Computed values

AsEt3 adsorbed on α-cristobalite SiO2(101) with 4.9 single silanols per nm², coverage 0.61 per nm², intact by rev-vdW-DF2//r2SCAN+rVV10 (remark: the same calculation in r2SCAN+rVV10 missed its lab check) => Ead (negative values indicate attraction to the surface) -0.65 eV